First-principles data

We ran LAK on r2SCAN geometries on a Ga atom (bonded to 4 O at 1.79 to 1.87 Å) in amorphous Ga-Zn oxide (Ga:Zn = 1:1) (defect-free, quenched sample 8) (remark: such values missed their lab check; a learned potential made the glass) and found that its ⁷¹Ga quadrupolar coupling constant C_Q is 14.5 MHz.
We ran DFT-r2SCAN on a Ga atom (bonded to 4 O and 1 H; to 4 O without the defect; 1.69 Å from the defect) at interstitial H (charge -1; as H on metal; nearest metals Zn at 1.6 Å, Ga at 1.7 Å, Ga at 3.2 Å, Ga at 3.5 Å and Zn at 3.6 Å) in In-Ga-Zn oxide (amorphous, 2:3:1 metal atomic ratio) (remark: not checked against measurements; a learned potential made the glass; usually not the lowest form at this charge; without the cell's charged background, about 0.2 eV higher per unit of positive charge; with the core hole its sign may differ) and found that its initial-state ΔBE(Ga 1s) vs. the Ga mean in the defect-free film is -0.11 eV and its defect-induced initial-state shift in the Ga 1s binding energy of the same atom is -0.37 eV.
We ran DFT-HSE06 on C on Se's site in MgZn3Se4 in P-43m (an ordered alloy) and found that its emission bandwidth at 300 K for hole capture by a center of charge -2 is 0.40 eV.
When In–P bond cleavage in In(OH)₂(H₂O)-PH₂ (a cluster model of InP) by OH⁻ in aqueous solution (1 further explicit water, etchant at 1 mol/L, a second alternative to the lowest path found, hydrolysis) is calculated with DLPNO-CCSD(T)/CBS//B3LYP-D4 plus ωB97M-V/SMD solvation (remark: this method missed its lab check; the metal has fewer neighbors than in many solids, so may react far more easily than its film; the metal may hold too few waters; with so few waters the barrier may be far off; ωB97M-V's barriers on metals are below measured ones), the activation free energy at 25 °C (largest rise from the reactants or any earlier minimum) is 126.9 kJ mol⁻¹.
When gaseous MnCp(CO)(NH3) (name: ammine(carbonyl)(cyclopentadienyl)manganese) is calculated with G0W0@ωB97X-D3(BJ)//ωB97X-D3(BJ) (remark: not checked against measurements; a ground state's spin is unsure), the binding energy of occupied level 13 counted down from the HOMO, degenerate levels counted once is 13.5 eV, the binding energy of occupied level 14 counted down from the HOMO, degenerate levels counted once is 13.7 eV, the binding energy of occupied level 15 counted down from the HOMO, degenerate levels counted once is 14.0 eV, the binding energy of occupied level 16 counted down from the HOMO, degenerate levels counted once is 16.9 eV, the binding energy of occupied level 17 counted down from the HOMO, degenerate levels counted once is 17.1 eV and the binding energy of occupied level 18 counted down from the HOMO, degenerate levels counted once is 17.2 eV.
When Pt replacing Sn in rutile tin dioxide in P4₂/mnm, tetragonal is calculated with DFT-HSE06, the minimum stable charge state is 0.00 e.
When CaAu₂ in Imma, orthorhombic ((110) single crystal, in-plane transport perpendicular to [11̄1], fully diffuse surface scattering (p = 0)) is calculated with r2SCAN + a Boltzmann size-effect model (remark: not checked against measurements; its bulk resistivity comes from a calculation that missed its lab check), the electrical resistivity as a 5 nm thin film at 295 K is 33.9 uOhm cm, the electrical resistivity as a 10 nm thin film at 295 K is 24.0 uOhm cm and the electrical resistivity as a 20 nm thin film at 295 K is 18.6 uOhm cm.
We ran r2SCAN+rVV10 on rev-vdW-DF2 geometries on an ordered monolayer of the thiol C4H10S (R-SH → RS* + H*, R = butyl, H* on a surface anion) on pristine GaN(101̄0) (remark: not checked against measurements; a small difference, which magnifies errors) and found that its incremental reaction energy per added molecule (2.43 → 3.04 nm⁻², negative if exothermic) is -3.3 eV and its incremental reaction energy per added molecule (3.04 → 4.06 nm⁻², negative if exothermic) is -2.9 eV.